Simulation summary

AlP [F-43m], cleavage along the (100) plane, stepped cleavage surface, 5.47 Å × 5.47 Å surface cell; r2SCAN+rVV10 on r2SCAN geometries (remark: not checked against measurements; may depend on the slab's thickness); relaxed work of separation W_sep for the lowest-energy structure found with r2SCAN (both surfaces combined): 3.28 J m-2
Mo [Im-3m], (100) cleavage through a layer of substitutional Te on Mo sites, 2.52 Te atoms/nm² (1 per 4 primitive surface cells), charge-neutral supercell, cleaved between atomic layers 1.58 Å apart; RPBE on rescaled r2SCAN geometries (remark: not checked against measurements; may be of another magnetic state); ideal work of separation to form two relaxed surfaces: 4.59 J m-2
Si2N2O [Cmc21], cleavage on the (100) plane, sinoite structure, axes c < b < a, a cut that shares one atomic plane's atoms between the two sides, with O outermost on both sides, reconstructed in a cell of 7.33 × 7.33 Å at 97°; HSE06 on r2SCAN geometries (remark: not checked against measurements; may depend on the slab's thickness; the clean faces are a reconstruction, which may need heat to form; the slab may have begun to change phase, so it may depend on the thickness); relaxed work of separation W_sep for the lowest-energy structure found with r2SCAN (both surfaces combined): 4.15 J m-2
HfO2 [Pca21], cleavage along the (010) plane, polar orthorhombic structure, axes b < c < a, with a stepped cut in a cell of 5.24 × 10.10 Å; PBEsol on rescaled r2SCAN geometries (remark: not checked against measurements); relaxed work of separation W_sep for the lowest-energy structure found with r2SCAN (both surfaces combined): 3.55 J m-2